DFT results

Within r2SCAN, platinum dialuminide (PtAl2) in Fm-3m (fluorite-type structure, at 4 GPa hydrostatic pressure, shear on (001) along [110] with other stresses relaxed, stress and strain relative to the pressurized state) is found to have an interatomic distance of the Al-Al neighbours stretched most by the load at 0% strain in shear of 2.924 angstrom, an interatomic distance of the Al-Al neighbours stretched most by the load at 1.4% strain in shear of 2.941 angstrom, an interatomic distance of the Al-Al neighbours stretched most by the load at 3.5% strain in shear of 2.970 angstrom and an interatomic distance of the Al-Al neighbours stretched most by the load at 7% strain in shear of 3.021 angstrom.
Within r2SCAN, scandium trialuminide (Al3Sc) in Pm-3m (L12 structure, hydrostatic tension of 2 GPa held constant, (111)[11-2] shear, other stresses relaxed, stress and strain zeroed at the hydrostatic state) is found to have an interatomic distance of the Al-Al neighbours stretched most by the load at 14% strain in shear of 3.153 angstrom, an interatomic distance of the Al-Al neighbours stretched most by the load at 17.5% strain in shear of 3.223 angstrom, an interatomic distance of the Al-Al neighbours stretched most by the load at 21% strain in shear of 3.292 angstrom, an interatomic distance of the Al-Al neighbours stretched most by the load at 22.8% strain in shear of 3.326 angstrom and an interatomic distance of the Al-Al neighbours stretched most by the load at 24.5% strain in shear of 3.358 angstrom.